Calculated properties

Calculations on Pd$_{8}$ZnAl$_{2}$ in C2/m, monoclinic with r²SCAN yield a Pd 4d electron count per atom (filled states) of 9.4, a Pd 4d-band center vs. E$_{F}$ (occupied states) of -2.89 eV, a Zn 3d electron count per atom (filled states) of 10, a Zn 3d-band center vs. E$_{F}$ (occupied states) of -7.10 eV, an Al 3p electron count per atom (filled states) of 2.0 and an Al 3p-band center vs. E$_{F}$ (occupied states) of -4.06 eV.

Calculations on Tl$_{3}$In$_{2}$I$_{5}$ in C2/m, monoclinic with r2SCAN+rVV10 yield an I 5p electron count per atom (filled states) of 5.2 and an occupied I 5p band center relative to the valence band maximum of -2.38 eV.

Calculations on BaMgIn$_{2}$Al in I$\bar{4}$m2, tetragonal with r²SCAN yield an Al 3p electron count per atom (filled states) of 2.4 and an Al 3p-band center vs. E$_{F}$ (occupied states) of -2.76 eV.

Calculations on Sc$_{3}$NiAl$_{2}$C in Fd$\bar{3}$m, cubic with r²SCAN yield a C 2p electron count per atom (filled states) of 3.5 and a C 2p-band center vs. E$_{F}$ (occupied states) of -2.38 eV.

Calculations on C$_{11}$H$_{9}$BrN$_{2}$O$_{2}$ in P$\bar{1}$, triclinic with r2SCAN+rVV10 yield a C 2p electron count per atom (filled states) of 2.7, an occupied C 2p band center relative to the valence band maximum of -5.12 eV, a H 1s electron count per atom (filled states) of 0.6, an occupied H 1s band center relative to the valence band maximum of -6.06 eV, an O 2p electron count per atom (filled states) of 4.6 and an occupied O 2p band center relative to the valence band maximum of -4.55 eV.

Calculations on Cs$_{2}$Ni(NO$_{3}$)$_{4}$ in P$\bar{1}$, triclinic with r2SCAN+U yield a Cs 5p electron count per atom (filled states) of 6.0, an occupied Cs 5p band center relative to the valence band maximum of -6.10 eV, a Ni 3d electron count per atom (filled states) of 8.2, an occupied Ni 3d band center relative to the valence band maximum of -2.72 eV, a N 2p electron count per atom (filled states) of 1.8 and an occupied N 2p band center relative to the valence band maximum of -8.08 eV.

With r²SCAN, we obtain for SrRhAs2 in Cmcm a Rh 4d electron count per atom (filled states) of 8.4, a Rh 4d-band center vs. E$_{F}$ (occupied states) of -2.84 eV, an As 4s electron count per atom (filled states) of 1.7, an As 4s-band center vs. E$_{F}$ (occupied states) of -11.31 eV, an As 4p electron count per atom (filled states) of 3.8 and an As 4p-band center vs. E$_{F}$ (occupied states) of -3.45 eV.

Calculations on Pd$_{12}$Cu$_{6}$Al in R$\bar{3}$, rhombohedral with r²SCAN yield a Pd 4d electron count per atom (filled states) of 9.4, a Pd 4d-band center vs. E$_{F}$ (occupied states) of -2.68 eV, a Cu 3d electron count per atom (filled states) of 9.8, a Cu 3d-band center vs. E$_{F}$ (occupied states) of -2.14 eV, an Al 3p electron count per atom (filled states) of 2.0 and an Al 3p-band center vs. E$_{F}$ (occupied states) of -3.91 eV.

Calculations on Hf3CuAl3Si2 in P-62m with r²SCAN yield a Si 3p electron count per atom (filled states) of 3.0 and a Si 3p-band center vs. E$_{F}$ (occupied states) of -4.00 eV.

With r2SCAN+rVV10, we obtain for C$_{18}$H$_{32}$Cl$_{2}$N$_{12}$O$_{4}$Zn in P$\bar{1}$, triclinic a Zn 3d electron count per atom (filled states) of 10, an occupied Zn 3d band center relative to the valence band maximum of -3.90 eV, a C 2p electron count per atom (filled states) of 2.7, an occupied C 2p band center relative to the valence band maximum of -4.73 eV, an O 2p electron count per atom (filled states) of 5.0 and an occupied O 2p band center relative to the valence band maximum of -3.79 eV.

Calculations on BaLu$_{2}$Si$_{3}$O$_{10}$ in P2$_{1}$/m, monoclinic with r²SCAN yield a Ba 5p electron count per atom (filled states) of 5.9, an occupied Ba 5p band center relative to the valence band maximum of -10.33 eV, a Lu 5d electron count per atom (filled states) of 1.2, an occupied Lu 5d band center relative to the valence band maximum of -2.92 eV, a Lu 4f electron count per atom (filled states) of 14 and an occupied Lu 4f band center relative to the valence band maximum of -1.47 eV.

Calculations on Fe$_{4}$Co in C2/m, monoclinic with r²SCAN yield a Fe 3d electron count per atom (filled states) of 6.8, a Fe 3d-band center vs. E$_{F}$ (occupied states) of -2.43 eV, a Co 3d electron count per atom (filled states) of 7.7 and a Co 3d-band center vs. E$_{F}$ (occupied states) of -2.73 eV.

With r²SCAN, we obtain for Ti$_{3}$Pd$_{2}$Al$_{2}$ in R$\bar{3}$m, rhombohedral a Ti 3d electron count per atom (filled states) of 2.9, a Ti 3d-band center vs. E$_{F}$ (occupied states) of -1.90 eV, a Pd 4d electron count per atom (filled states) of 9.2, a Pd 4d-band center vs. E$_{F}$ (occupied states) of -4.15 eV, an Al 3p electron count per atom (filled states) of 2.5 and an Al 3p-band center vs. E$_{F}$ (occupied states) of -3.13 eV.

Calculations on Ba$_{2}$Ag$_{2}$TeSe$_{2}$ in C2/m, monoclinic with r2SCAN+rVV10 yield a Te 5p electron count per atom (filled states) of 5.2, an occupied Te 5p band center relative to the valence band maximum of -1.49 eV, a Se 4p electron count per atom (filled states) of 5.3 and an occupied Se 4p band center relative to the valence band maximum of -1.97 eV.

With r²SCAN, we obtain for NiHf$_{8}$Te$_{6}$ in Pmmn, orthorhombic a Te 5p electron count per atom (filled states) of 4.3 and a Te 5p-band center vs. E$_{F}$ (occupied states) of -3.83 eV.

With r2SCAN+rVV10, we obtain for Ba$_{2}$HgSbP in P2$_{1}$/m, monoclinic a Sb 5p electron count per atom (filled states) of 4.6, an occupied Sb 5p band center relative to the valence band maximum of -1.86 eV, a P 3p electron count per atom (filled states) of 4.8 and an occupied P 3p band center relative to the valence band maximum of -1.64 eV.

With r²SCAN, we obtain for U$_{3}$Hf$_{2}$ZrN$_{6}$ in C2/m, monoclinic a Zr 4d electron count per atom (filled states) of 2.3, a Zr 4d-band center vs. E$_{F}$ (occupied states) of -3.95 eV, a N 2p electron count per atom (filled states) of 3.9 and a N 2p-band center vs. E$_{F}$ (occupied states) of -4.60 eV.

Calculations on K$_{3}$Pb(HF$_{2}$)F$_{6}$ in C2/c, monoclinic with r²SCAN yield a H 1s electron count per atom (filled states) of 0.3, an occupied H 1s band center relative to the valence band maximum of -4.47 eV, a F 2p electron count per atom (filled states) of 5.6 and an occupied F 2p band center relative to the valence band maximum of -1.02 eV.

Calculations on Ba$_{2}$BiPtO$_{6}$ in Fm$\bar{3}$m, cubic with r²SCAN yield a Pt 5d electron count per atom (filled states) of 7.6, a Pt 5d-band center vs. E$_{F}$ (occupied states) of -3.64 eV, an O 2p electron count per atom (filled states) of 5.1 and an O 2p-band center vs. E$_{F}$ (occupied states) of -2.73 eV.

Calculations on Ba$_{2}$HTeF in I$\bar{4}$m2, tetragonal with r2SCAN+rVV10 yield a Te 5p electron count per atom (filled states) of 5.3, an occupied Te 5p band center relative to the valence band maximum of -0.89 eV, a F 2p electron count per atom (filled states) of 5.7 and an occupied F 2p band center relative to the valence band maximum of -5.00 eV.

Calculations on Y$_{3}$Ni$_{3}$Al in Cmcm, orthorhombic with r²SCAN yield an Y 4d electron count per atom (filled states) of 2.1, an Y 4d-band center vs. E$_{F}$ (occupied states) of -2.05 eV, a Ni 3d electron count per atom (filled states) of 8.9, a Ni 3d-band center vs. E$_{F}$ (occupied states) of -1.99 eV, an Al 3p electron count per atom (filled states) of 2.5 and an Al 3p-band center vs. E$_{F}$ (occupied states) of -2.57 eV.

Calculations on KCaBr3 in Pnma with r2SCAN+rVV10 yield a K 3p electron count per atom (filled states) of 6.0, an occupied K 3p band center relative to the valence band maximum of -11.54 eV, a Br 4p electron count per atom (filled states) of 5.8 and an occupied Br 4p band center relative to the valence band maximum of -0.89 eV.

Calculations on AuIn$_{8}$Bi$_{2}$ in C2/m, monoclinic with r²SCAN yield a Bi 6s electron count per atom (filled states) of 1.8, a Bi 6s-band center vs. E$_{F}$ (occupied states) of -10.72 eV, a Bi 6p electron count per atom (filled states) of 3.1 and a Bi 6p-band center vs. E$_{F}$ (occupied states) of -2.64 eV.

Calculations on LiH$_{2}$As$_{3}$O$_{9}$ in P2$_{1}$/c, monoclinic with r²SCAN yield an O 2p electron count per atom (filled states) of 4.9 and an occupied O 2p band center relative to the valence band maximum of -2.37 eV.

Calculations on Sc$_{6}$Ag$_{3}$Zn in P2$_{1}$/m, monoclinic with r²SCAN yield a Sc 3d electron count per atom (filled states) of 1.9, a Sc 3d-band center vs. E$_{F}$ (occupied states) of -1.33 eV, an Ag 4d electron count per atom (filled states) of 9.7, an Ag 4d-band center vs. E$_{F}$ (occupied states) of -5.30 eV, a Zn 3d electron count per atom (filled states) of 9.9 and a Zn 3d-band center vs. E$_{F}$ (occupied states) of -7.28 eV.

Calculations on Hf$_{6}$CoCu in I4/mmm, tetragonal with r²SCAN yield a Hf 5d electron count per atom (filled states) of 3.1, a Hf 5d-band center vs. E$_{F}$ (occupied states) of -1.71 eV, a Co 3d electron count per atom (filled states) of 7.8, a Co 3d-band center vs. E$_{F}$ (occupied states) of -2.36 eV, a Cu 3d electron count per atom (filled states) of 9.6 and a Cu 3d-band center vs. E$_{F}$ (occupied states) of -3.63 eV.

Calculations on SrV$_{3}$O$_{7}$ in Pnma, orthorhombic with r2SCAN+U yield a V 3d electron count per atom (filled states) of 3.0, an occupied V 3d band center relative to the valence band maximum of -3.53 eV, an O 2p electron count per atom (filled states) of 4.9 and an occupied O 2p band center relative to the valence band maximum of -4.01 eV.

With r²SCAN, we obtain for Rb$_{4}$PbMg$_{3}$F$_{12}$ in Im$\bar{3}$m, cubic a Rb 4p electron count per atom (filled states) of 6.0, an occupied Rb 4p band center relative to the valence band maximum of -8.25 eV, a Pb 6s electron count per atom (filled states) of 1.8, an occupied Pb 6s band center relative to the valence band maximum of -3.95 eV, a Pb 6p electron count per atom (filled states) of 0.7 and an occupied Pb 6p band center relative to the valence band maximum of -4.17 eV.

Calculations on C$_{12}$H$_{7}$ClFN$_{3}$ in P$\bar{1}$, triclinic with r2SCAN+rVV10 yield a Cl 3p electron count per atom (filled states) of 5.0, an occupied Cl 3p band center relative to the valence band maximum of -3.64 eV, a F 2p electron count per atom (filled states) of 5.3 and an occupied F 2p band center relative to the valence band maximum of -6.27 eV.

Calculations on BaSrInSbO$_{6}$ in F$\bar{4}$3m, cubic with r²SCAN yield a Sb 5s electron count per atom (filled states) of 0.6, an occupied Sb 5s band center relative to the valence band maximum of -7.71 eV, a Sb 5p electron count per atom (filled states) of 1.1, an occupied Sb 5p band center relative to the valence band maximum of -4.36 eV, an O 2p electron count per atom (filled states) of 5.2 and an occupied O 2p band center relative to the valence band maximum of -1.78 eV.

With r²SCAN, we obtain for Ag$_{3}$(AsF$_{6}$)Br$_{2}$ in C2/m, monoclinic an Ag 4d electron count per atom (filled states) of 9.9, an occupied Ag 4d band center relative to the valence band maximum of -2.08 eV, an As 4s electron count per atom (filled states) of 0.6, an occupied As 4s band center relative to the valence band maximum of -11.71 eV, an As 4p electron count per atom (filled states) of 0.9 and an occupied As 4p band center relative to the valence band maximum of -7.94 eV.

With r2SCAN+U, we obtain for BaNi3(CO3)4 in R32 a Ba 5p electron count per atom (filled states) of 5.9, an occupied Ba 5p band center relative to the valence band maximum of -10.44 eV, a Ni 3d electron count per atom (filled states) of 8.2, an occupied Ni 3d band center relative to the valence band maximum of -2.79 eV, a C 2p electron count per atom (filled states) of 1.4 and an occupied C 2p band center relative to the valence band maximum of -6.51 eV.